Calculated properties

With r²SCAN+rVV10, we obtain for Rb2HgSe (Fm-3m) a volumetric mass density of 5.51 g/cm³ and an E_coh per atom of 2.19 eV/atom.
With r²SCAN+rVV10, we obtain for CsZr9N12 (C2/m) a volumetric mass density of 5.24 g/cm³, an E_coh per atom of 6.83 eV/atom and a total density of states (TDOS) at EF of 0.233 per eV per atom.
With r2SCAN, we obtain for Zr6Al2N (Fm-3m) a volumetric mass density of 5.86 g/cm³, an energy relative to competing phases of 107 meV atom⁻¹, an E_coh per atom of 5.76 eV/atom and a total density of states (TDOS) at EF of 0.89 per eV per atom.
Calculations on Sc2Zr3N4 (R-3m) with r2SCAN yield a volumetric mass density of 5.79 g/cm³, an E_coh per atom of 6.72 eV/atom and a total density of states (TDOS) at EF of 0.337 per eV per atom.